Simulation summary

We ran r²SCAN on a Zn atom (with a share of the trapped electrons; neighbours O at 1.97, 1.98 and 1.99 Å; nearest metal In at 2.58 Å; 1.99 Å from the defect) at an O vacancy (charge 0; the missing O was bonded to 1 In, 1 Ga and 1 Zn; nearest metals In at 1.7 Å, Zn at 2.0 Å, Ga at 2.1 Å, Zn at 2.8 Å and Ga at 3.1 Å) in amorphous InGaZnO₄ quenched at 3 K/ps (remark: not checked against measurements; a learned potential made the glass; it may ionize in a larger cell; with the core hole its sign may differ) and found that its initial-state Zn 1s binding-energy shift (relative to its element's mean in the defect-free film) is 0.55 eV and its initial-state Zn 1s binding-energy shift (relative to the same atom without the defect) is 0.26 eV. When an F atom (bonded to Al of the surface) of reacted CF2 (split into CF (on Al and N) and F (on Al)) on clean (10-10) surface of AlN (at a coverage of 1.08/nm²) is calculated with PBEsol ΔSCF on r2SCAN+rVV10 geometries (remark: not checked against measurements; other products may be lower), the core-level F 1s binding-energy shift (relative to F bonded to C in gaseous CF2) is -6.36 eV. We ran r²SCAN on an O atom (bonded to 1 Ga and 3 Zn at 1.86 to 2.19 Å) in amorphous Ga-Zn oxide (Ga:Zn = 1:1) (defect-free, quenched sample 2) (remark: such values missed their lab check; a learned potential made the glass) and found that its quadrupole coupling C_Q of ¹⁷O is 2.87 MHz and its field-gradient asymmetry η is 0.67. We ran LAK on r2SCAN geometries on an In atom (bonded to 4 O and 1 H; to 5 O without the defect; 1.90 Å from the defect) at an O vacancy holding one H (charge +1; as H on metal; the missing O was bonded to 1 In and 3 Zn; nearest metals Zn at 1.9 Å, In at 1.9 Å, Zn at 2.1 Å, Zn at 2.6 Å and Zn at 3.3 Å) in amorphous indium zinc oxide with an atomic In:Zn ratio of 1:1 (remark: such values missed their lab check, which had only other elements; a learned potential made the glass) and found that its quadrupole coupling C_Q of ¹¹⁵In is 197 MHz. When (100)-oriented t-Hf₀.₅Zr₀.₅O₂ (P42/nmc) between two tungsten (110) electrodes shorted together (8 cation planes thick, ordered alloy, clamped to the polar phase's lattice, pseudocubic indices, fourfold axis in the plane along the polar phase's long axis, bcc W strained to fit the film, abrupt single-domain model) is calculated with PBEsol on r2SCAN+rVV10 geometries (remark: not checked against measurements), the energy relative to the same capacitor with a polar film is 61 meV per formula unit and the part of the energy relative to the polar capacitor that comes from the two interfaces and the field is 0.01 J/m². We ran rev-vdW-DF2 on the band of the bend of OH bonded to three Mg (6 modes per cell) at the reacting site after the step O-H* + MoO2Cl2 → O-MoO2Cl* + HCl on hydroxylated MgO(111), with 13.1 bridging OH per nm² (cell area 0.9 nm²) (remark: not checked against measurements; the product may have lower forms; less sure, as it couples to atoms that were held) and found that its infrared intensity (per cell, field normal to the surface) is 5.2 km/mol. When gallium(III) nitride (P6₃mc, #186) (WZ, (0001)[2-1-10] shear loading, other σij = 0) is calculated with HSE06 on r2SCAN geometries (remark: on a coarse k-mesh that may miss the band edges), the band gap (at r2SCAN's highest stress) is 2.03 eV. We ran ωB97M-V//r2SCAN+rVV10 on the reaction [C5H7O2]* + Ru(chd)(CO)3 → [C5H7O2]Ru(chd)(CO)2* + CO (Ru(chd)(CO)3 = tricarbonyl(1,3-cyclohexadiene)ruthenium) at a full inhibitor layer of acetylacetone (enol) (bound by Hacac + NH2* → C5H7O2* + NH3; 3.4 per nm²), less one molecule per cell, on a-Si₃N₄ slab terminated by NH₂ (4.3 nm⁻²) and NH (4.3 nm⁻²) (1.16 nm² supercell) (remark: not checked against measurements; its edge-sharing tetrahedra may be unusually reactive; one patch of a glass that a learned potential made; the separated products may be too high; the slab has a lower form) and found that its reaction energy (from the separated reactants to the separated products) is 0.56 eV. We ran HSE06 on r2SCAN geometries on an H atom (neighbours Ga at 1.74 Å (which has 4 O), In at 1.91 Å (5 O); nearest O at 2.52 and 2.55 Å) at an O vacancy holding one H (charge +1; as H on metal; the missing O was bonded to 2 In and 1 Ga; nearest metals Ga at 1.6 Å, In at 2.2 Å, In at 2.6 Å, In at 3.2 Å and In at 3.6 Å) in non-crystalline In–Ga–Zn oxide with [In]:[Ga]:[Zn] = 3:1:1 (remark: such values missed their lab check, which had only other elements; a learned potential made the glass) and found that its quadrupole coupling C_Q of ²H is 0.058 MHz and its field-gradient asymmetry η is 0.40. When the hcp Ru (10-13)[1-210] symmetrical tilt grain boundary containing Co (solute coverage 1.5 atoms/nm²) is calculated with GGA-PBEsol (remark: the same calculation in r2SCAN missed its lab check), the segregation energy from its most stable site in bulk Ru (negative if bound) (most stable site) is -0.27 eV. We ran rev-vdW-DF2 on Mo in place of one Ir atom in the top plane of the Ir(100) surface (remark: the real surface reconstructs, unlike this one) and found that its height of Mo above the clean surface's top atoms is 0.04 Å, its displacement of Mo from the lattice site is 0.04 Å, its distance from Mo to the nearest Ir is 2.64 Å, its Bader charge of Mo is 0.94 e and its largest displacement of a host atom is 0.05 Å. We ran r²SCAN on the symmetric tilt grain boundary (101)[010] of C11b-type WSi₂ (remark: not checked against measurements) and found that its grain boundary energy is 0.65 J/m² and its excess volume per area is 0.07 Å. When an ordered monolayer of the phosphonic acid C12H11O3P (R-PO(OH)2 → RPO3H* + ½ H2, R = biphenyl-4-yl) on unmodified tungsten (110) (surface density 4.72 molecules per nm², 2 in each cell) is calculated with BEEF-vdW on rev-vdW-DF2 geometries (remark: not checked against measurements), the reaction energy per molecule (from the uncoated surface and the gas, negative if favourable) is -2.78 eV and the work function of the uncoated surface is 5.06 eV. When the etch step (*Si)2(*SiH)GeH + H2O2(g) → (*Si)2GeH(OH) + *SiH(OH) (H2O2 breaking the Ge-Si dimer bond; Ge in place of the reacting Si atom) on Si(100) 2×1 with both atoms of every dimer bearing one H (1.18 nm² surface cell) is calculated with HSE06-D3(BJ)//r2SCAN+rVV10 (remark: not checked against measurements), the adsorption energy before reaction (negative if bound) is -0.21 eV and the reaction energy (from the separated reactants to the product) is -4.45 eV. When interstitial H in amorphous Ga-Zn oxide (Ga:Zn = 1:5) (150-atom sample no. 6) is calculated with HSE06 + transition-state theory with r2SCAN prefactors (remark: a learned potential made the glass; the activation energy is too high, to judge by measurements), the activation energy of the defect's diffusivity (charge +1, 100 to 400 °C) is 1.38 eV and the log10 of the diffusivity's Arrhenius prefactor in cm²/s (charge +1, 100 to 400 °C) is -1.6. We ran RPBE on diffusion of the interstitial H in bulk CsCl-type RuAl (remark: not checked against measurements) and found that its migration barrier is 0.19 eV. When tetraisopropoxohafnium adsorbed on a full inhibitor layer of aniline (bound by aniline → C6H6N* + ½ H2; 5.4 per nm²) on bare Cu(111) slab (1.48 nm² supercell) is calculated with optB88-vdW//r2SCAN+rVV10 (remark: not checked against measurements), the molecular adsorption energy (negative if bound) is -1.10 eV. When the gas-phase dissociative ionization e⁻ + TaCl2(OEt) → TaCl(OEt)⁺ + Cl + 2 e⁻ is calculated with ωB97M-V//ωB97X-D3(BJ) (remark: not checked against measurements; spin-contaminated; a ground state's spin is unsure), the thermochemical threshold energy at 0 K is 11.92 eV. When the 16-formula-unit anatase TiO₂ cell containing 1 Sc_Ti and 1 F_O (stress-free Pmm2 phase, lowest-energy configuration sampled) is calculated with r2SCAN+rVV10 (remark: not checked against measurements), the effective coordination number of Sc is 5.9, the largest displacement of Sc from its ideal site is 0.03 Å, the largest displacement of O from its ideal site is 0.20 Å and the largest displacement of F from its ideal site is 0.27 Å. When an O atom (of a hydroxyl; neighbours In at 2.18 Å (which has 5 O), In at 2.19 Å (5 O); H at 0.982 Å; 0.98 Å from the defect) at interstitial H (charge +1; as a hydroxyl; nearest metals In at 2.6 Å, In at 2.6 Å, In at 3.0 Å, In at 3.1 Å and In at 3.2 Å) in non-crystalline In–Ga–Zn oxide with [In]:[Ga]:[Zn] = 10:1:1 is calculated with r²SCAN (remark: not checked against measurements; a learned potential made the glass; includes a lasting rearrangement of the glass; without the cell's charged background, about 0.2 eV higher per unit of positive charge; with the core hole its sign may differ), the initial-state O 1s binding-energy shift (relative to its element's mean in the defect-free film) is 0.33 eV and the initial-state O 1s binding-energy shift (relative to the same atom without the defect) is 0.59 eV. We ran B3LYP-D4/C-PCM with no outer waters on aqueous-phase [Ce(C₂H₃O₂)(OH)(H₂O)₅]+ (distorted dodecahedral, doublet, ligand bound by 2 carboxyl O; ligand, in any protonation state: acetate) and found that its shortest bond length from Ce to the ligand's carboxyl O is 2.603 Å, its longest bond length from Ce to the ligand's carboxyl O is 2.653 Å, its bond length from Ce to hydroxide is 2.207 Å, its shortest bond length from Ce to water is 2.607 Å and its longest bond length from Ce to water is 2.631 Å. We ran HSE06 on r2SCAN+rVV10 geometries on a free-standing (100) film of 4 cation layers cut from polar orthorhombic (Pca21) HfO2 (polar axis c, with 2 H2O taken up on each face per 25 Å² cell) (remark: not checked against measurements) and found that its energy relative to the bulk monoclinic (P21/c) phase and free H2O at 0 K is 85.5 meV per cation and its energy of the crystal that it was cut from relative to the bulk monoclinic (P21/c) phase is 72.4 meV per cation. When Si solute at the Σ9(114)[1-10] STGB in fcc Rh (areal solute density 1/1.23 nm⁻²) is calculated with r²SCAN (remark: not checked against measurements; the host has moments that may be an artifact; the fracture surfaces are metastable), the free-surface segregation energy from a substitutional site in bulk Rh (negative if bound) (solute left where the cleavage finds it) is -0.92 eV. When solid Ta2Br10 (molecular crystal, space group C2/m, 3 formula units per primitive cell) is calculated with r2SCAN+rVV10//rev-vdW-DF2 (remark: the same calculation in rev-vdW-DF2 missed its lab check on differences between like compounds; melting and decomposition are ignored), the log10 of the vapor pressure in Pa (25 °C) is -1.8, the log10 of the vapor pressure in Pa (75 °C) is 0.7, the log10 of the vapor pressure in Pa (125 °C) is 2.4, the log10 of the vapor pressure in Pa (175 °C) is 3.8 and the sublimation temperature at a vapor pressure of 1 Torr is 388 K. When a Zn atom (bonded to 4 O; 3.49 Å from the defect) at interstitial H (charge +1; as a hydroxyl; nearest metals In at 2.6 Å, In at 2.6 Å, In at 2.7 Å, In at 2.8 Å and Zn at 3.5 Å) in non-crystalline In–Ga–Zn oxide with [In]:[Ga]:[Zn] = 5:1:6 is calculated with LAK on r2SCAN geometries (remark: such values missed their lab check; a learned potential made the glass; includes a lasting rearrangement of the glass), the quadrupole coupling C_Q of ⁶⁷Zn is 21.2 MHz. When the dissociation step *Mo(CO)₃ → *Mo(CO)₂ + *CO on the (321) facet of Mo is calculated with RPBE//rev-vdW-DF2, the activation barrier from the adsorbed reactant is 0.35 eV. When the reaction Si-O + HBr → Si-Br + H-O of one molecule with one Si-O bond in low-k organosilicate glass (SiCOH) with a 2:3 CH3:Si ratio (Si₂₇C₁₈O₄₅H₅₄ supercell) (single typical site: bond length 1.62 Å, Si under attack with 4 O neighbors, departing O with 2 Si neighbors and a bond angle of 139°) is calculated with rev-vdW-DF2 on r2SCAN+rVV10 geometries (remark: the same calculation in r2SCAN+rVV10 missed its lab check on reaction energies; the glass is a bond-switching model), the reaction energy (from the free gas and the empty glass, negative if favourable) is 0.50 eV. When an isolated pair of neutral F and Nb atoms (lowest electronic state found, relative to the separate atoms) is calculated with scalar-relativistic Hartree-Fock (remark: not checked against measurements), the interaction energy (0.5 Å apart) is 759.5 eV, the interaction energy (0.6 Å apart) is 429.3 eV, the interaction energy (0.7 Å apart) is 239.6 eV, the interaction energy (0.8 Å apart) is 136.1 eV, the interaction energy (0.9 Å apart) is 79.43 eV and the interaction energy (1 Å apart) is 47.30 eV. When amorphous In2O3 (defect-free, quenched sample 3) is calculated with r2SCAN ΔSCF (remark: such values missed their lab check; a learned potential made the glass), the change in the mean binding-energy difference O 1s less In 3d (relative to crystalline In2O3) is -0.07 eV. When O-deficient, Sr-doped monoclinic ZrO₂ (P21/c), 3.12% of cation sites holding Sr and 1.56% of O sites empty for charge neutrality (Zr₃₁SrO₆₃ SQS supercell, one configuration, matched to the polar phase's (001) plane at -3% biaxial strain, own lowest-energy orientation) is calculated with r2SCAN+rVV10, the monoclinic angle is 97.3 degrees, the volume per cation site is 33.81 Å³ and the mean in-plane stress (positive if tensile) is -13.4 GPa. We ran CCSD(T)//ωB97X-D3(BJ) on the protonolysis reaction ScBr₃(g) + HCOOH(g) → Sc(HCOO)Br₂(g) + HBr(g) (remark: the same calculation in ωB97M-V missed its lab check on transition metals' reaction enthalpies) and found that its reaction enthalpy at 298 K is -63.6 kJ/mol. When the aqueous cleavage of the Si-O bond of Si(OH)3-OAl(OH)3⁻ (a cluster model of a silicate of Al) by OH⁻ (3 further explicit waters, etchant at 1 mol/L, associative path) is calculated with ωB97M-V/SMD//B3LYP-D4 (remark: this method missed its lab check; continuum solvation is poor at so high a charge; includes the metal's uptake of water; the metal may hold too few waters; forms with a further bridge, which can be much lower, were left out), the Gibbs energy of the reactant complex relative to the separated reactants (25 °C) is 2.3 kJ/mol, the Gibbs energy of the first transition state relative to the separated reactants (Si-O forms, 25 °C) is 56.3 kJ/mol, the Gibbs energy of the first intermediate relative to the separated reactants (adduct, 25 °C) is 44.0 kJ/mol, the Gibbs energy of the second intermediate relative to the separated reactants (adduct, 25 °C) is 74.5 kJ/mol and the Gibbs energy of the product complex relative to the separated reactants (25 °C) is 17.9 kJ/mol.